Task: estimate the B3LYP-D4/C-PCM result for the first intermediate in the aqueous cleavage of the Si-Si bond of Si(SiH3)(OH)2-SiH3 (a cluster model of silicon) by HF2⁻ (2 further explicit waters, etchant at 1 mol/L, associative path; at this point: adduct).
Answer: distance between the central Si and the leaving Si 2.357 Å, Si–F distance to the incoming group 1.813 Å and new bond–leaving group bond angle 86 °

Q: What does DD-PBE0 on HSE06 geometries give for the complex formed by Ga substituting for Al and a vacancy on the N sublattice in 2H-aluminum nitride (charge 0, spin 1/2, about C1 symmetry, nucleus: Al with 3 N at 1.88 to 1.91 Å, 3.09 Å from the atom with the most spin) (remark: the isotropic part lacks core polarization)?
A: The a_iso(²⁷Al) is 113 MHz and the b(²⁷Al) = (A_∥ − A_iso)/2 is 9.05 MHz.

Task: estimate the PBEsol on r²SCAN geometries result for an extra W atom in organosilicate glass (SiCOH) with one methyl group to three Si (charge 0, mean over cells' lowest sites) (remark: not checked against measurements; the glass is a bond-switching model).
Answer: insertion energy relative to bulk W 5.79 eV and solution energy (atomic W reference) -3.36 eV

Q: What does rev-vdW-DF2 give for Al(CH₃)₃* → Al(CH₃)₂* + CH₃* on Rh(111) precovered with 6.0 Cl atoms/nm² (in-plane cell area 1.01 nm²) (remark: this method missed its lab check on clean surfaces' barriers; the layer rearranges into a higher form than its reference, and a lower one may exist; any barrier to entering the layer is left out)?
A: The E_TS relative to the gas-phase reactant is -1.49 eV.

Task: estimate the HSE06 ΔSCF on r²SCAN+rVV10 geometries result for a C atom (bonded to 3 H and O) of intact adsorbed MeOH on clean wurtzite ZnO(101̄0) (surface coverage 0.75 nm⁻²) (remark: not checked against measurements).
Answer: C 1s ΔBE vs. C bonded to 3 H and O in MeOH gas -0.63 eV

Task: estimate the HSE06 result for Ru substituting for Ti in tetragonal strontium titanate (spin magnetic moments of 1 and 0 μB in charge states -1 and -2, respectively) (remark: the carrier changes its orbital on the way; depends on the cell's size; may include a distortion of the host itself; from an extrapolated curve; such barriers missed their lab check, and real ones can be far lower).
Answer: height of the crossing point above the initial-state minimum in the configuration coordinate diagram, hole capture at q = -2 1.78 eV

Task: estimate the HSE06 result for the Cl_O defect in a-In-Ga-Zn-O with a cation ratio of In:Ga:Zn = 5:1:6 (O site originally coordinated by two Zn at 1.90 and 1.93 Å and one In at 2.09 Å) (remark: a learned potential made the glass; not checked against measurements; one site in one model; a lower form exists; includes a lasting rearrangement of the glass).
Answer: Fermi level, counted upwards from the conduction band minimum, at which the ion takes two electrons and parts into a neutral O vacancy and a distant ion (charge +1) 0.95 eV

Task: estimate the HSEsol result for the complex formed by F substituting for O and Sc substituting for Hf in HfZrO₄ (HZO) in Pc, monoclinic (atomically ordered alloy, global-minimum geometry for each charge state q) (remark: not checked against measurements).
Answer: lowest principal value of the force dipole tensor at defect charge q = 0 (positive when it dilates the crystal) -2.3 eV, median of the three elastic dipole tensor eigenvalues for the defect with charge 0 (positive when the crystal tends to expand) 0.9 eV and maximum eigenvalue of the elastic dipole tensor P_ij for q = 0 (positive = expansive) 2.3 eV

Task: estimate the HSE06 result for F_i in a-HfO₂/a-SiO₂ between (001)-oriented TiN electrodes with an O excess of 1.7 nm⁻² (2.0 Å from the electrode's outer plane at interface 2 (with the amorphous SiO2), 8.6×10¹³ per cm²) (remark: one site in one model; far spins add noise; not checked against measurements).
Answer: defect formation energy at the electrode Fermi level, referenced to F₂ molecules -4.05 eV

Task: estimate the transition-state theory on r²SCAN+rVV10 result for the reaction Ge-H* + BCl3 → Ge-Cl* + BHCl2 (ligand's swap with surface hydrogen) on H-covered Ge(100)-(2×1) at 1 ML (one H per dimer atom) (A = 1.28 nm² per surface cell) (remark: not checked against measurements).
Answer: decadic logarithm of the rate per available site in 1/s, from the gas phase over the barrier, at 1 Torr and 100 °C -2.1, decadic logarithm of the rate per available site in 1/s, from the gas phase over the barrier, at 1 Torr and 200 °C -1.3, decadic logarithm of the rate per available site in 1/s, from the gas phase over the barrier, at 1 Torr and 300 °C -0.8, decadic logarithm of the rate per available site in 1/s, from the gas phase over the barrier, at 1 Torr and 400 °C -0.4, log10 of the rate coefficient in s⁻¹ for crossing the barrier out of the adsorbed state at 100 °C 5.9 and log10 of the rate coefficient in s⁻¹ for crossing the barrier out of the adsorbed state at 200 °C 7.3

Task: estimate the rev-vdW-DF2 result for an ordered monolayer of the carboxylic acid C8H8O2 (R-COOH → RCOO* + ½ H2, R = benzyl) on bare Cu(100) (4.51 molecules per nm², 2 per cell) (remark: not checked against measurements).
Answer: monolayer formation energy per molecule from the uncoated substrate and the vapor (negative values favorable) -1.32 eV, grafting energy per unit area from the vapour onto the ungrafted surface (negative = favourable) -6.0 eV/nm² and φ (uncoated substrate) 4.81 eV

Task: estimate the rev-vdW-DF2 result for the band of the Al-O stretch of O bonded to two Al and Hf (mixed with the Hf-O stretch of O bonded to two Al and Hf; one mode per cell) at the reacting site before the step O-H* + O-Hf(OH)3* → (O)2Hf(OH)2* + H2O (earlier: HfCl4 binds at O-H and loses Cl as HCl, then H2O replaces the grafted group's Cl with OH, releasing HCl (three times)) on hydroxylated α-Al2O3(0001), with 15.3 bridging OH per nm² (1.4 nm² cell) (remark: not checked against measurements).
Answer: I_IR per cell (E ⊥ surface) 71 km/mol

Task: estimate the r2SCAN result for an O atom (bonded to 4 Zn; 2.87 Å from the defect) at an O vacancy (charge 0; the missing O was bonded to 4 Zn; nearest metals Zn at 1.6 Å, Zn at 1.7 Å, Zn at 1.7 Å, Zn at 2.0 Å and Zn at 3.1 Å) in amorphous Ga-Zn oxide (Ga:Zn = 1:5) (remark: such values missed their lab check; a learned potential made the glass).
Answer: ¹⁷O quadrupole coupling constant (C_Q) 2.64 MHz and EFG asymmetry parameter η 0.15

Q: What does ωB97M-V//ωB97X-D3(BJ) give for the gas-phase ligand exchange Rh(Me-amd)(CO)2 + GeH4 → RhH(CO)2 + GeH3N(C(CH3)(NCH3))(CH3) (Me-amd: N,N'-dimethylacetamidinate) (remark: not checked against measurements; the saddle lies below the separated products)?
A: The enthalpic barrier at 298 K from infinitely separated reactants along the singlet reaction path is 56.4 kJ mol⁻¹.

Task: estimate the r2SCAN result for the complex formed by N substituting for O and a vacancy on the O sublattice in cuprite (cuprous oxide) (charge 0, Cs but nearly C2v symmetry, local vibrational mode: the 3rd highest of 3) (remark: its lab check passed, but had no case like this; a nearby empty level may soften the modes too much; may lie within the host's longitudinal optical band).
Answer: harmonic wavenumber 681 cm-1 and harmonic vibrational frequency with the defect's ¹⁴N replaced by ¹⁵N 665 cm-1

Q: What does transition-state theory with Eckart tunneling on CCSD(T)//ωB97X-D3(BJ) give for the gas-phase ligand exchange ScBr3 + SiH2Cl2 → ScHBr2 + SiHBrCl2 (remark: not checked against measurements; in ωB97M-V at 300 °C it's limited by the products' separation, so only an upper bound; its basis overbinds saddles with such heavy atoms, so the barrier is probably too low)?
A: The log10 k at 100 °C (high-pressure limit, k in cm³ molecule⁻¹ s⁻¹) is -28.3, the log10 k at 200 °C (high-pressure limit, k in cm³ molecule⁻¹ s⁻¹) is -24.0, the log10 k at 300 °C (high-pressure limit, k in cm³ molecule⁻¹ s⁻¹) is -21.2 and the log10 k at 400 °C (high-pressure limit, k in cm³ molecule⁻¹ s⁻¹) is -19.3.

Q: What does r2SCAN give for the recoil ejection of F from the surface of HF-modified H-Si(110) (originally one H on each top Si, 0.8 HF/nm² added) (outermost F atom with 1 F-Si bond to the surface, recoil along the outward surface normal, 1.25 nm² cell, 0 K)?
A: The r(F–Si) of the bond to the substrate prior to the kick is 1.62 Å and the Bader charge on the kicked F atom before the kick is -0.85 e.

Task: estimate the rev-vdW-DF2 result for adsorbed SiH₂Cl₂ on Si-terminated NbSi₂(101̄2) carrying 6.5 pre-adsorbed Br per nm² (in-plane cell area 1.53 nm²) (remark: this method missed its lab check on clean surfaces; the surface itself rearranges; an adsorbed state may be short-lived; it binds differently on the clean surface).
Answer: change in adsorption energy relative to the clean surface (positive = weaker binding) 0.60 eV

Q: What does r²SCAN+rVV10//rev-vdW-DF2 give for the reaction SiIOCH(CH3)2* → SiOCH(CH3)2* + I* on Si/Ti-terminated C54-TiSi2(131) (axes a < b < c) (remark: the same calculation in rev-vdW-DF2 missed its lab check)?
A: The activation energy from the adsorbed reactant is 0.07 eV.

Task: estimate the HSE06-D3//r²SCAN+rVV10 result for SiHCl3 adsorbed on bare rutile TiO2(110) (coverage 0.87 per nm², reacted: split into SiHCl2 (on O and Ti) and Cl (on Ti), 1 Si-Cl bond opened) (remark: not checked against measurements; depends on the slab's thickness; other products may be lower).
Answer: reaction energy for chemisorption from the gas, with reaction at the surface (negative = exothermic) -2.29 eV

Task: estimate the r²SCAN+rVV10 result for the reaction Al-O + CH3OH → Al-OCH3 + H-O of one molecule with one Al-O bond in amorphous LaAlO3 (at one 1.72 Å bond picked for a low transition state, with the attacked Al bonded to 4 O, and the leaving O to 1 Al and 2 La at angles of 103° and 143° to the bond, at the transition state) (remark: a learned potential made the glass; other bonds change too; the attacked bond doesn't fully break; a higher saddle may lie on the way).
Answer: q_Bader(attacked Al) 2.48 e, Bader charge on the leaving O atom -1.45 e, atoms-in-molecules (AIM) net charge of the molecule's oxygen -1.28 e and partial charge (Bader) on the transferred H 0.66 e

Task: estimate the transition-state theory on r²SCAN+rVV10 result for a single Pb atom adsorbed on monolayer WS₂ (remark: this method missed its lab check on barriers).
Answer: adatom hop rate per path along the easy diffusion direction at 25 °C 1.7e+07 s⁻¹, adatom hop rate per path along the easy diffusion direction at 100 °C 1.4e+08 s⁻¹, adatom hop rate per path along the easy diffusion direction at 250 °C 1.5e+09 s⁻¹ and adatom hop rate per path along the easy diffusion direction at 400 °C 5.5e+09 s⁻¹

Task: estimate the r2SCAN result for Hf on Ge's site next to a vacancy of Ge in alpha-quartz GeO2 in P3121 (in its lowest form at each charge) (remark: depends on the cell's size; not checked against measurements).
Answer: charge-state -1 relaxation volume, Fermi level pinned to the valence band edge 1.2 Å^3 and relaxation volume ΔV_rel of the -1 charge state, Fermi energy at the conduction band edge -5.5 Å^3

Q: What does r2SCAN give for diffusion of the pair of substitutional Fe and a vacancy on Ti sites along the Σ13 (510)[001] symmetric tilt grain boundary in rock-salt TiN (remark: not checked against measurements)?
A: The E_m along [001] is 2.71 eV, the E_m along [15̄0] is 3.61 eV, the migration barrier along the easiest direction, referenced to bulk is -0.51 eV and the migration barrier in the easiest direction minus the bulk's, plus the segregation energy is -1.38 eV.

Task: estimate the r2SCAN result for a Zn atom (bonded to 3 O; to 4 O without the defect; 2.11 Å from the defect) at an O vacancy (charge 0; the missing O was bonded to 2 In and 2 Zn; nearest metals In at 1.3 Å, Zn at 2.1 Å, In at 2.4 Å, Zn at 3.1 Å and Zn at 3.1 Å) in amorphous In-Ga-Zn oxide (In:Ga:Zn = 2:1:3) (remark: not checked against measurements; a learned potential made the glass; with the core hole its sign may differ).
Answer: ΔE_B(Zn 1s, initial state) with respect to the pristine-film Zn average 0.96 eV and initial-state ΔBE(Zn 1s) vs. the same atom without the defect 0.64 eV

Task: estimate the r²SCAN+rVV10 result for wurtzite AlN co-doped with Ca (16.7% of cation sites) and Ti (16.7% of cation sites) ((0001) film, ε_xx = ε_yy = -3%, single SQS cell (Al₃₂Ca₈Ti₈N₄₈), lowest unconstrained switching pathway found, 48 f.u. switched) (remark: not checked against measurements).
Answer: barrier height for polarization switching 60.1 meV per formula unit

Q: What does transition-state theory with Eckart tunneling on PW6B95-D3(BJ)//ωB97X-D3(BJ) give for the protolytic elimination of H₂ from GeH(NH₂)₃ + NH₃ to form Ge(NH₂)₄ in the gas phase (remark: the same calculation in ωB97M-V missed its lab check on rates)?
A: The log10 k at 100 °C (high-pressure limit, k in cm³ molecule⁻¹ s⁻¹) is -36.2, the log10 k at 200 °C (high-pressure limit, k in cm³ molecule⁻¹ s⁻¹) is -31.7, the log10 k at 300 °C (high-pressure limit, k in cm³ molecule⁻¹ s⁻¹) is -28.6 and the log10 k at 400 °C (high-pressure limit, k in cm³ molecule⁻¹ s⁻¹) is -26.4.

Task: estimate the HISS result for an oxygen vacancy near the a-SiO₂/β-Ga₂O₃(010) interface (0.4 Å deep in the a-SiO₂ layer measured from interface 1, bonded to 2 Ga and 1 Si) (remark: one site in one model; shallow levels aren't counted).
Answer: stable charge with the Fermi level at the VBM of β-Ga₂O₃ 2 e and favoured charge state q at E_F = E_CBM of β-Ga₂O₃ 0.00 e

Task: estimate the LAK on r²SCAN geometries result for an O atom (bonded to 3 In and 1 Ga; 3.38 Å from the defect) at an O vacancy (charge +2; the missing O was bonded to 4 In; nearest metals In at 2.1 Å, In at 2.2 Å, In at 2.4 Å, In at 2.7 Å and In at 3.2 Å) in a-InGaO (In:Ga = 2:1) (remark: such values missed their lab check; a learned potential made the glass).
Answer: ¹⁷O quadrupole coupling constant (C_Q) -1.60 MHz

Task: estimate the TASK on r²SCAN+rVV10 geometries result for a ferroelectric o-phase (Pca21) ZrO₂ (111) layer between two grounded Ru (0001) contacts (6 cation planes thick, hcp Ru strained to fit the film, abrupt single-domain model, polarization counted from cubic fluorite, with 1/2 F added for each outermost cation at its top interface, at the top electrode) (remark: the same calculation in r2SCAN+rVV10 missed its lab check; rough, as the potential in the film isn't linear; includes any change in the interface's bonding).
Answer: n-type SBH difference between polarization states (away from minus toward the electrode) -0.36 eV

Task: estimate the HSE06 result for the complex formed by C substituting for O and S substituting for O in monoclinic hafnium oxide (energetically preferred configuration in each charge state) (remark: not checked against measurements).
Answer: charge-state +1 relaxation volume, Fermi level pinned to the valence band edge 6.5 Å^3 and relaxation volume ΔV_rel of the +1 charge state, Fermi energy at the conduction band edge 6.6 Å^3

Task: estimate the r²SCAN-D4/SMD//B3LYP-D4 result for hydrolytic cleavage of the scandium–nitrogen bond of the ScN model compound ScCl₂(H₂O)-NHSc(OH)₂(H₂O) by H2O in an aqueous medium (hydrolytic cleavage in neat water with 3 additional explicit waters) (remark: this method missed its lab check; the metal has fewer neighbors than in many solids, so may react far more easily than its film; the metal may hold too few waters; ωB97M-V's barriers on metals are below measured ones; forms with a further bridge, which can be much lower, were left out).
Answer: free energy of activation ΔG_act (25 °C, max. rise from reactants or any prior minimum) 52.8 kJ mol⁻¹ and log10 of the per-bond transition state theory rate in s⁻¹ at 25 °C in pure H2O 3.5